bare Co(0001) slab, surface Co atom (bonded to 9 Co, and to O of the adsorbate; 0.1 Å above the adsorbate-free surface's top heavy atom; one of 2 alike) beside intact adsorbed butanal, θ = 1.19 nm⁻² by r2SCAN ΔSCF on r2SCAN+rVV10 geometries (remark: its lab check passed, but had no case like this; its calibration, in a metal, may not carry over; about the mean of a spin-split line) => Co 2p3/2 binding energy (referenced to the Fermi level, calibrated to one measured line) 778.37 eV